Calculated properties

At the rev-vdW-DF2 level, the band of the N-C stretch of CH3 bonded to N (mixed with the rock of CH3 bonded to N; N-C stretch of CH2 bonded to C and N; the higher in wavenumber of 2 such; one mode per cell) at the reacting site after the step Hf(NEtMe)4 → Hf(NEtMe)3* + NEtMe* on bare p(2x2) Si(100) slab with buckled Si–Si dimers (1.2 nm² cell) (remark: not checked against measurements; the product may have lower forms) shows an infrared intensity (per cell, field normal to the surface) of 5.6 km/mol. According to rev-vdW-DF2, a bilayer of MoSSe (Se-Mo-S from the bottom) on WSe2 midway between AbA BaB and AbA CbC stacking (sites lettered from the bottom, anions in capitals, strained to a common lattice) (remark: not checked against measurements) has an electrostatic potential step (vacuum above minus below) of -766.0 mV. At the r²SCAN+rVV10 level, pseudomorphic Cu/Pt(111) (1 monolayer) (remark: the slab's magnetism may be an artefact) shows a work function of 4.80 eV, a shortest distance from the first layer to substrate Pt of 2.59 Å, a Bader charge per atom of the first layer of 0.17 e, a magnitude of the top layer's Hirshfeld spin moment per atom of 0.00 μB and a top layer's d-band centre relative to the Fermi level of -1.97 eV. At the PBEsol on r²SCAN geometries level, shear displacement of 1/3[11-20] across the (0001) slip plane in TiB2 in P6/mmm, #191 (between atomic planes 1.61 Å apart) (remark: not checked against measurements) shows a unstable stacking fault energy (also relaxed sideways) of 3455 mJ/m². At the r2SCAN level, the (111) coherent twin boundary in Cu3Pd in Pm-3m, #221 (remark: not checked against measurements) shows a fault energy of -15.3 mJ/m². At the r²SCAN+rVV10 level, NEt3 adsorbed on amorphous Si3N4 with 4.3 NH2 and 4.3 NH per nm² (coverage 0.86 per nm², intact) (remark: one small patch, and a learned potential made the glass; the surface is metastable, as it has a lower form) shows a net Bader charge on the adsorbate of 0.02 e and a vacuum level shift on adsorption of -0.17 eV. According to r²SCAN-D4/SMD//B3LYP-D4, oxidative attack of HO2⁻ on the Ge–H bond of the germanium model cluster GeH(GeH3)2-H in water (4 further explicit waters, etchant at 1 mol/L, one-step oxidation) (remark: this method missed its lab check) has a Gibbs energy of the reactant complex relative to the separated reactants (25 °C) of 19.7 kJ/mol, a Gibbs energy of the transition state relative to the separated reactants (Ge-O forms, H-O forms, Ge-H breaks and O-O breaks, 25 °C) of 71.8 kJ/mol and a Gibbs energy of the product complex relative to the separated reactants (25 °C) of -335.8 kJ/mol. At the PBE0-D3(BJ)//ωB97X-D3(BJ) level, the gas-phase ion-pair formation e⁻ + RuCpEt(CO)2 → RuCp(CO)2⁻ + C2H5⁺ + e⁻ (remark: not checked against measurements) shows a thermochemical threshold energy at 0 K of 8.52 eV. According to r²SCAN-D4/SMD//B3LYP-D4, the BF2-OSi(OH)3 + H3O⁺ acid hydrolysis reaction in water (B-O cleavage, borosilicate glass cluster model) (3 further explicit waters, etchant at 1 mol/L, associative path) (remark: this method missed its lab check; rough, as its top isn't a saddle; a lower path may exist; probably too high, as the hydronium must stay beside the bond) has a Gibbs energy barrier at 25 °C (largest rise from the reactants or any minimum reached first) of 42.3 kJ/mol and a log10 of the Eyring rate per bond in s⁻¹ (25 °C, 1 mol/L of etchant) of 5.4. According to r²SCAN+rVV10, a 2-atom Ti cluster on TiN(111) capped by 1 ML NH occupying the N sites of the following layer (lowest form found, including any reaction with the surface) (remark: it reacts with the surface, and a lower structure may well be missing; an idealized termination) has a shortest Ti-Ti distance within the cluster of 2.81 Å, a shortest distance to a surface N atom of 1.94 Å, a net Bader charge on the cluster of 3.21 e, a net Hirshfeld spin moment on the cluster of 1.2 μB and an adhesion energy against the free cluster frozen in this shape (positive if bound) of 9.77 eV. According to rev-vdW-DF2, MoOCl4* → MoOCl3* + Cl* on Mo(110) precovered with 23.2 B/nm² (1.12 nm² cell) has a Mo-Cl distance in the transition state (breaking bond) of 3.06 Å, a magnitude of the transition state's imaginary frequency (rigid slab) of 49 cm-1, a net Bader charge on the adsorbate in the transition state of -1.15 e and a zero-point correction to the forward barrier of -0.01 eV. At the HSE06 level, a Co interstitial in monoclinic HfO2 (net spin 2 μB at charge +3 and 1 μB at charge +2) (remark: the host also self-traps holes; such barriers missed their lab check, and real ones can be far lower) shows a classical capture barrier from the configuration-coordinate curves (hole capture at charge +2) of 0.01 eV and a Marcus capture barrier (hole capture at charge +2) of 0.01 eV. At the optB88-vdW//rev-vdW-DF2 level, the reaction Rh(cyclo[CH2CHCHCHCHCH])(EtCp)* → Rh(EtCp)* + cyclo[CH2CHCHCHCHCH]* on Rh(111) (remark: this method puts whole depositions too far uphill) shows a reaction energy (each species adsorbed separately) of -0.54 eV. According to HSE06-D3(BJ)//r²SCAN+rVV10, a neutral Bi atom on Si's site in H/Si(001)-(2×1) surface (2.36 nm² cell) (remark: r2SCAN+rVV10 missed its lab check; its electronic state is in doubt) has a segregation energy from the ninth atomic layer to the top atomic layer, with that site's H gone to the gas as ½ H2 (negative if favourable) of -1.66 eV. At the r²SCAN+rVV10 level, antipolar orthorhombic (Pbca) HfO2 with uncompensated vacancies on 6.25% of the O sites (stress-free, Hf32O60 cell) shows an effective coordination number of Hf of 6.4, a mean bond length of Hf of 2.127 Å, an effective coordination number of O of 3.4 and a mean bond length of O of 2.126 Å. According to r2SCAN, Cl substituting for Si at the Σ9 (221)[1-10] symmetric tilt grain boundary in fluorite CoSi2 (one solute atom per 1.27 nm²) (remark: not checked against measurements) has a segregation energy from a substitutional site in bulk CoSi2 (negative if bound) (most stable site) of -1.11 eV. According to ωB97M(2)//PBE0-D3(BJ), the gas-phase reaction SbH2F → SbH + HF (remark: not checked against measurements; the products need a change of spin) has an activation enthalpy at 298 K (one step) of 225.8 kJ/mol. According to r²SCAN+rVV10, hydroxylated anatase TiO2(001) with 4.7 terminal OH/nm² after adsorption of 4.7 HCl/nm² (1.28 nm² cell) has a mean Bader charge before the modification (surface O bonded to 1 H of the added atoms) of -1.13 e, a mean Bader charge after the modification (surface O bonded to 1 H of the added atoms) of -1.23 e, a mean length of the intact back bonds to Ti before the modification (surface O bonded to 1 H of the added atoms) of 1.809 Å and a mean length of the intact back bonds to Ti after the modification (surface O bonded to 1 H of the added atoms) of 2.004 Å. At the RPBE level, Cl substituting for Si in an off-center position in CaSi in Cmcm, #63 (remark: not checked against measurements) shows a formation energy relative to that of Cl's most stable site (extreme Ca-rich limit, where a native defect costs no energy) of 0.00 eV, a formation energy relative to that of Cl's most stable site (extreme Si-rich limit, where a native defect costs no energy) of 0.71 eV and a formation energy relative to that of Cl's most stable site (chemical potentials midway between their two extremes) of 0.00 eV. At the PBEsol level, Al segregant at the Ti-terminated Cu(111)/TiN(111) coincidence interface (one solute atom per 0.66 nm², matched at 4:3 surface cells, rotated by 30°, TiN strained by -2.4% and -2.4%) (remark: the same calculation in r2SCAN missed its lab check; an idealized interface, with no sites tried inside the TiN; the conductor would break within itself first) shows a Rice-Wang change in the work of separation per solute atom (negative if embrittling) (solute on the TiN fracture surface) of 0.93 eV. According to HSE06 on r²SCAN geometries, an O atom (bonded to 3 In; 2.98 Å from the defect) at an O vacancy holding one H (charge -1; as H on metal; the missing O was bonded to 3 In; nearest metals In at 1.9 Å, In at 2.0 Å, In at 2.4 Å, In at 2.7 Å and Zn at 4.0 Å) in amorphous In-Zn oxide (In:Zn = 5:1) (remark: such values missed their lab check; a learned potential made the glass; the structure isn't a minimum in HSE06; it may ionize in a larger cell; metals trap two of the electrons, and in HSE06 such forms are almost never as stable as charge +1; the sign means little, as η is near 1) has a quadrupole coupling C_Q of ¹⁷O of 4.52 MHz. According to r²SCAN with HSE06 band edges, Hf on Al's site in α-Al2O3 in R-3c (remark: this method missed its lab check) has a highest stable charge of 1 e. According to rev-vdW-DF2, Ta/1H-NbS2 free-standing monolayer with one S2 double vacancy, both S atoms of a column removed (one Ta atom) (where it lands) has a Bader charge of Ta of 0.65 e, a Hirshfeld moment of Ta of 0.00 μB, a net spin moment of 0 μB, a shortest Ta-S distance of 2.42 Å and a shortest Ta-Nb distance of 2.52 Å. According to transition-state theory on rev-vdW-DF2//r²SCAN+rVV10, the reaction Mo(PhEt)2 → Mo(PhEt)* + PhEt (Mo(PhEt)2 = bis(ethylbenzene)molybdenum) on AlN(0001) with every outermost Al atom capped, 75% by NH2 and 25% by NH3 (1.00 nm² cell, gas at 10 Pa) (remark: this method missed its lab check on sticking probabilities; a lower path may exist; a structure isn't fully relaxed; from a constrained structure, not a true saddle; the polar slab has an unscreened field; with estimated vibrations) has a log10 of the reaction probability per collision (250 °C) of -14.5.